[RPBE//rev-vdW-DF2] reaction cyclo[CH(CH(CH3)2)CH2CH2CH(CH3)CH2CH2]* → cyclo[C(CH(CH3)2)CH2CH2CH(CH3)CH2CH2]* + H* on Ru(0001) (remark: not checked against measurements): surface reaction energy ΔE, each adsorbate in its own cell = 0.87 eV
[RPBE//rev-vdW-DF2] reaction MoCp(CO)2(NO)* + H* → Mo(CO)2(NO)* + CpH* on Mo(110) (remark: this method puts whole depositions too far uphill): surface reaction energy ΔE, each adsorbate in its own cell = 1.12 eV
[RPBE//rev-vdW-DF2] HI* + O* → OH* + I* on Rh(111) (remark: not checked against measurements): surface reaction energy ΔE, each adsorbate in its own cell = -1.54 eV
[rev-vdW-DF2] elementary step cyclo[CH(SiH3)CHCHCHCH]* → cyclo[CH(SiH2)CHCHCHCH]* + H* on the Ni/Si-terminated NiSi(111) surface (remark: not checked against measurements): surface reaction energy ΔE, each adsorbate in its own cell = -0.90 eV
[rev-vdW-DF2//r²SCAN+rVV10] amorphous HfO2 surface bearing 6.7 OH groups per nm², reaction [C5H7O2]* + Hf(NMe2)4 → NMe2* + [C5H7O2]Hf(NMe2)3* (Hf(NMe2)4 = tetrakis(dimethylamido)hafnium) at a full inhibitor layer of acetylacetone (enol) (bound by Hacac + OH* → C5H7O2* + H2O; 3.3 per nm²), less one molecule per cell,, lateral cell area: 1.19 nm² (remark: not checked against measurements; one patch of a glass that a learned potential made; other bonds change too): reaction energy from the separated reactants to the adsorbed products = 0.05 eV
[PBE0-D3(BJ) on r²SCAN+rVV10 geometries] hydrogenated amorphous SiC with 42 atomic percent hydrogen (simulated as Si40C44H60), reaction Si-CH3 + H2O → Si-OH + CH4 of one molecule with one Si-CH3 bond, at a representative 1.88 Å Si–C bond, with the attacked Si coordinated by 4 C, and the leaving C by 3 H and 1 Si at 106°, 108° and 120° to that bond (remark: the same calculation in r2SCAN+rVV10 missed its lab check on reaction energies; the glass is a bond-switching model): energy change on reaction (starting from the free gas and the empty glass, by-product lost to the gas phase, negative if energetically favoured) = -1.09 eV
[optB88-vdW//rev-vdW-DF2] reaction of adsorbed Si3H8 with adsorbed F to form adsorbed SiH3SiH2SiH2 and adsorbed HF on the Si-terminated (10-12) facet of TaSi2 (remark: not checked against measurements): surface reaction energy ΔE, each adsorbate in its own cell = 0.53 eV
[ωB97M-V//r²SCAN+rVV10] amorphous TiO2 surface bearing 4.1 OH groups per nm², reaction O-H* + Hf(NO3)4 → O-Hf(NO3)3* + HNO3, lateral cell area: 1.46 nm² (remark: not checked against measurements; one patch of a glass that a learned potential made): reaction energy from the separated reactants to the adsorbed products = -1.04 eV, energy of the separated products relative to the separated reactants = -0.14 eV, reaction energy for desorption of the gaseous product = 0.90 eV
[optB88-vdW//rev-vdW-DF2] SiCl2I2(ads) → SiClI2(ads) + Cl(ads) on tetragonal MoSi2(110) (Mo/Si termination) (remark: not checked against measurements): surface reaction energy ΔE, each adsorbate in its own cell = -0.71 eV
[optB88-vdW//rev-vdW-DF2] SiCl3N(CH3)2(ads) → SiCl2N(CH3)2(ads) + Cl(ads) on Si-terminated NiSi2(111) (remark: not checked against measurements): surface reaction energy ΔE, each adsorbate in its own cell = -0.82 eV
[RPBE//rev-vdW-DF2] CoH(PF2)(PF3)* → Co(PF2)(PF3)* + H* on Al/Co-terminated CoAl(110) (remark: this method puts whole depositions too far uphill): surface reaction energy ΔE, each adsorbate in its own cell = 0.01 eV
[optB88-vdW//r²SCAN+rVV10] W (110), bare, reaction MoOF4 → MoF4* + O* at a full inhibitor layer of butanethiol (bound by BuSH → C4H9* + S* + ½ H2; 2.7 per nm²), lateral cell area: 1.48 nm² (remark: not checked against measurements; the inhibitors move aside, over an unknown barrier): reaction energy from the separated reactants to the adsorbed products = -2.29 eV
[rev-vdW-DF2] CH3NH* dissociation to CH2NH* + H* over Si-terminated TiSi(210) (lattice constants b < c < a) (remark: not checked against measurements): surface reaction energy ΔE, each adsorbate in its own cell = 0.33 eV
[HSE06-D3(BJ)//r²SCAN+rVV10] amorphous Si3N4 with 4.3 F and 4.3 NH per nm², reaction MoCl5 → MoCl4* + Cl* (opening one of the surface's Si-N bonds), 1.16 nm² cell (remark: not checked against measurements; its edge-sharing tetrahedra may be unusually reactive; one patch of a glass that a learned potential made; the slab has a lower form): reaction energy from the separated reactants to the adsorbed products = -1.06 eV
[HSE06-D3(BJ)//r²SCAN+rVV10] amorphous WO3 with 4.1 OH/nm² (model of the native oxide on W), reaction RuCpEt(CO)2 → Ru(C5H5)Et(CO)* + CO (RuCpEt(CO)2 = dicarbonyl(cyclopentadienyl)(ethyl)ruthenium), lateral cell area: 1.46 nm² (remark: not checked against measurements; its electronic state is in doubt; may be too low, as electrons probably enter the slab's coarsely sampled conduction band; one patch of a glass that a learned potential made): reaction energy from the separated reactants to the adsorbed products = 0.73 eV, energy of the separated products relative to the separated reactants = 0.92 eV, reaction energy for desorption of the gaseous product = 0.20 eV
[optB88-vdW//rev-vdW-DF2] bond scission of adsorbed AlHCl2 that gives AlCl2* and H* on copper (111) (remark: this method puts whole depositions too far uphill): surface reaction energy ΔE, each adsorbate in its own cell = -0.13 eV
[r²SCAN+rVV10//rev-vdW-DF2] TaNBr2_ad + H_ad → TaNBr_ad + HBr_ad on TaN(10-11) (ε phase, N-terminated) (remark: this method puts whole depositions too far uphill): surface reaction energy ΔE, each adsorbate in its own cell = 2.81 eV
[optB88-vdW//rev-vdW-DF2] the reaction Al(Me-amd)Cl2* → Al(Me-amd)Cl* + Cl* on Al/Ir-terminated IrAl(110), Me-amd: N,N'-dimethylacetamidinate (remark: this method puts whole depositions too far uphill): surface reaction energy ΔE, each adsorbate in its own cell = 0.19 eV
[PBE0-D3(BJ) on r²SCAN+rVV10 geometries] hydrogenated amorphous silicon carbonitride (SiCN:H) with 21% H (modelled as Si46N32C26H28), reaction Si-C + HF → Si-F + H-C of one molecule with one Si-C bond, at one 2.03 Å bond picked for a low transition state, with the attacked Si bonded to 2 N and 2 C, and the leaving C to 4 Si at angles of 112°, 121° and 131° to the bond (remark: the same calculation in r2SCAN+rVV10 missed its lab check on reaction energies; the glass is a bond-switching model; this glass's gap and easiest reactions may be those of defects): E(product) − E(empty glass) − E(free molecule) = -1.75 eV
[RPBE//rev-vdW-DF2] the reaction IrH* → Ir* + H* on Ir(111) (remark: this method puts whole depositions too far uphill): surface reaction energy ΔE, each adsorbate in its own cell = 0.11 eV
[r²SCAN+rVV10//rev-vdW-DF2] the reaction B2* → 2 B* on Al-terminated Al3Ti(110) (remark: not checked against measurements; the surface itself rearranges): surface reaction energy ΔE, each adsorbate in its own cell = 2.12 eV
[optB88-vdW//rev-vdW-DF2] the reaction SiHF3* → SiF3* + H* on Si/Ti-terminated Ti5Si3(0001) (remark: not checked against measurements; the program warned about an electronic state): surface reaction energy ΔE, each adsorbate in its own cell = -1.03 eV
[RPBE//rev-vdW-DF2] the reaction Al(N(CH3)2)(CH3)* → Al(CH3)* + N(CH3)2* on Al/Sc-terminated Al3Sc(111) (remark: this method puts whole depositions too far uphill): surface reaction energy ΔE, each adsorbate in its own cell = 0.34 eV
[HSE06-D3(BJ)//r²SCAN+rVV10] methylated amorphous SiO2 (a model of SiOCH), with 2.8 Si-CH3 and 1.4 OH per nm², reaction O-H* + CoCp2 → O-Co(C5H5)* + CpH (CoCp2 = bis(cyclopentadienyl)cobalt) at a full inhibitor layer of acetic acid (bound by AcOH + OH* → C2H3O2* + H2O; 0.7 per nm²), 1.45 nm² cell (remark: not checked against measurements; its electronic state is in doubt; one patch of a glass that a learned potential made; the slab may have a lower form): energy of the separated products relative to the separated reactants = 1.30 eV